compound & symmetry & case & functional & remark & result \\
\hline
orthorhombic La$_4$Cu$_3$Ge & #25 & +2.4% equibiaxial strain in (001) & PBEsol & - & density of states within about 0.2 eV of the Fermi level 1.108 states/eV per atom; energy relative to the unstrained cell 2.463 meV/atom; mean in-plane stress, positive in tension 0.631 GPa \\
Hf$_2$AlC MAX phase & #194 & - & LDA & - & density of states within about 0.2 eV of the Fermi level 0.303 states/eV per atom \\
triclinic PdPt$_2$TeS$_4$Se & #1 & - & r2SCAN & - & density of states within about 0.2 eV of the Fermi level 0.192 states/eV per atom \\
tetragonal ZrTiCu$_2$Si$_4$ & #99 & - & LDA (VWN) & - & density of states within about 0.2 eV of the Fermi level 0.446 states/eV per atom \\
rhombohedral Ta$_2$V$_3$Mn & #166 & - & r²SCAN+rVV10 & - & density of states within about 0.2 eV of the Fermi level 0.406 states/eV per atom \\
tetragonal SnGe$_7$C$_2$ & #119 & +2% equibiaxial strain in (100) & r2SCAN & doubtful & density of states within about 0.2 eV of the Fermi level 0.175 states/eV per atom \\
tetragonal SrScGa & #129 & in the SrScSn lattice & r2SCAN & - & density of states within about 0.2 eV of the Fermi level 0.548 states/eV per atom \\
tetragonal ZrV$_2$Al$_2$ & #127 & in the ZrTi$_2$Al$_2$ lattice & LDA & - & density of states within about 0.2 eV of the Fermi level 1.050 states/eV per atom \\
orthorhombic PdAg$_5$ & #65 & +2.4% equibiaxial strain in (100) & HSE06 & - & density of states within about 0.2 eV of the Fermi level 0.219 states/eV per atom; energy relative to the unstrained cell 5.569 meV/atom; mean in-plane stress, positive in tension 1.805 GPa \\
orthorhombic SrCu$_2$O$_3$ & #65 & - & WC & - & density of states within about 0.2 eV of the Fermi level 0.311 states/eV per atom \\
tetragonal BaYIn$_2$ & #123 & - & r2SCAN & - & density of states within about 0.2 eV of the Fermi level 0.641 states/eV per atom; mean Fermi velocity 4.840 10⁵ m/s \\
rhombohedral Zr$_2$N & #166 & - & WC & - & density of states within about 0.2 eV of the Fermi level 0.713 states/eV per atom; mean Fermi velocity 3.854 10⁵ m/s \\